Computed values

When PdSSe [No. 156] is calculated with r2SCAN+rVV10, the states at the Fermi level per eV per atom of its element (Pd 4d) is 0.30, the states at the Fermi level per eV per atom of its element (Se 4p) is 0.37 and the states at the Fermi level per eV per atom of its element (S 3p) is 0.29.